Computed values

1. a-InGaZnO$_{4}$ (cooling rate 270 K/ps), Zn atom (bonded to 5 O at 2.00 to 2.43 Å), pristine, quenched model 6: LAK on r²SCAN geometries (remark: such values missed their lab check; a learned potential made the glass) quadrupole coupling C_Q of ⁶⁷Zn 22.0 MHz